Crystal  Case  Functional  Remark  log10(k∞,max/s⁻¹) at 200 °C  log10(k∞,max/s⁻¹) at 300 °C  log10(k∞,max/s⁻¹) at 400 °C
the gas-phase reaction HfCp2H2 → HfCp2H + H  -  a collision-limit estimate on PBE0-D3(BJ)  not checked against measurements  -16.0  -10.3  -6.3
gas-phase reaction ScCl3(py) → ScCl3 + pyridine  py: pyridine  a collision-limit estimate on ωB97M(2)//PBE0-D3(BJ)  not checked against measurements  -1.7  1.6  4.0
gas-phase reaction GaHEt2 → GaHEt + Et  -  a collision-limit estimate on ωB97M(2)//PBE0-D3(BJ)  not checked against measurements  -13.2  -7.4  -3.3
gas-phase reaction Si(NMe2)3(acac) → Si(NMe2)2(acac) + NMe2  acac: acetylacetonato  a collision-limit estimate on ωB97M-V//PBE0-D3(BJ)  not checked against measurements  -3.4  0.6  3.4
gas-phase reaction V(tBu)4 → V(tBu)3 + tBu  -  a collision-limit estimate on ωB97M-V//PBE0-D3(BJ)  not checked against measurements  6.4  9.0  10.7
the gas-phase reaction GeMe3(iPr-amd) → GeMe3 + iPr-amd  iPr-amd: N,N'-diisopropylacetamidinato  a collision-limit estimate on ωB97M(2)//PBE0-D3(BJ)  not checked against measurements  -15.3  -9.0  -4.6
gas-phase reaction AlMe3(SMe2) → AlMe3 + Me2S  -  a collision-limit estimate on CCSD(T)//PBE0-D3(BJ)  not checked against measurements  10.0  11.3  12.2
gas-phase reaction TiCp2(OMe)2 → TiCp2(OMe) + OMe  -  a collision-limit estimate on r²SCAN-D4//PBE0-D3(BJ)  not checked against measurements  -11.6  -6.2  -2.4